BEEF-vdW run on cesium dibromoiodide (CsIBr2) (P63/mmc) (remark: doubtful: it relaxed to a cell whose proportions differ from the given one's by over 8%) finished: calculated band gap = 1.93 eV
TM run on Al2O6PbZr (P-3m1) finished: mean electron effective mass = 1.55 electron masses
hybrid DFT (HSE06) run on ordered Sc0.875Al0.125N (I4/mmm) finished: calculated band gap = 1.08 eV
optB88-vdW run on Hf2Se3TaTe3 (P3m1), -4.5% isotropic strain within the (0001) plane (remark: doubtful) finished: density of states within about 0.2 eV of the Fermi level = 0.452 states/eV per atom
DFT (LDA) run on gallium(III) nitride (GaN) finished: mean electronic relative permittivity = 5.806, long-wavelength refractive index (mean over directions) = 2.410, birefringence (extraordinary less ordinary index) = 0.039 [lab value: electronic permittivity = 5.4 (wurtzite), refractive index = 2.33]
r2SCAN+SOC run on Mo4ZnC2P (P-6m2) finished: volume = 13.0 Å³ per atom
DFT (PBEsol) run on ordered CuZn0.5Cd0.5VO4 (C2/m), +4.5% isotropic strain within the (001) plane (remark: without LO-TO splitting) finished: highest zone-center phonon frequency = 802 cm⁻¹
BEEF-vdW run on AsN3Nb2Ta2 (Pmm2) finished: volume = 12.6 Å³ per atom
hybrid DFT (HSE06) run on Ba2ZnAu (P3m1) finished: density of states within about 0.2 eV of the Fermi level = 0.946 states/eV per atom
MACE-MPA-0 (machine-learned potential) run on CMgNiRh2 (P4/mmm) finished: formation energy = -0.26 eV per atom
MACE-MPA-0 (machine-learned potential) run on Cl2Fe2OS2Sr2 (I4/mmm), +2% strain applied along the [001] axis finished: energy relative to the unstrained cell = 1.880 meV/atom, uniaxial stress, positive in tension = 1.496 GPa
WC run on V3W5 (P4/mmm), lattice parameters set to Ta3W5 values finished: density of states within about 0.2 eV of the Fermi level = 0.623 states/eV per atom